First-principles data

With r2SCAN, we obtain for Cu3Au-type TiPt₃ an rms atomic displacement of titanium per Cartesian direction at 0 K of 0.043 angstrom and an rms atomic displacement of platinum per Cartesian direction at 0 K of 0.029 angstrom.
With r²SCAN+rVV10, we obtain for MnIn₂SeS₃ [P1] (300 K) a κL,a of 4.4 W/m-K, a lattice thermal conductivity along [010] of 4.7 W/m-K and a c-axis phonon thermal conductivity kph of 6.2 W/m-K.
Calculations on δ1-LiZnPO₄ (600 K) with r2SCAN yield an ω at 50% κph accumulation of 48 cm⁻¹ and an ω at 90% κph accumulation of 91 cm⁻¹.
With r2SCAN, we obtain for orthorhombic ZnSiN₂ a √⟨u_a²⟩ of N at 298 K of 0.060 angstrom, a r.m.s. amplitude of vibration of nitrogen parallel to the b axis at 298 K of 0.059 angstrom and a r.m.s. amplitude of thermal vibration of N along the c-axis at T = 298 K of 0.059 angstrom.
Calculations on TiP₂S₆ [R3] with r²SCAN+rVV10 and r²SCAN yield a largest thickness-shear coupling k² of 0.2 %, a maximum effective transverse piezoelectric coefficient e31,f of 0.08 C m⁻² and a max. energy harvesting FoM of 0.06 GPa.
Calculations on Ho₆RhBi₂ [P6̄2m] with r²SCAN+rVV10 yield an avg. on-site spring constant k of Ho of 86 N/m, an avg. on-site spring constant k of Rh of 55 N/m and an avg. on-site spring constant k of Bi of 95 N/m.
With r²SCAN+U, we obtain for RbFeF4 [P4/mbm] an energy above the convex hull of 7 meV/atom and a theoretical density of 3.89 g cm⁻³.
With HSE06 with spin–orbit coupling, we obtain for conduction electrons in TiO₂-B an absolute Seebeck coefficient S(T = 300 K) at doping level N = 1e+18 cm⁻³ of -640 μV K⁻¹, an absolute Seebeck coefficient S(T = 300 K) at doping level N = 1e+19 cm⁻³ of -442 μV K⁻¹, an absolute Seebeck coefficient S(T = 300 K) at doping level N = 1e+20 cm⁻³ of -248 μV K⁻¹ and an absolute Seebeck coefficient S(T = 300 K) at doping level N = 1e+21 cm⁻³ of -86 μV K⁻¹.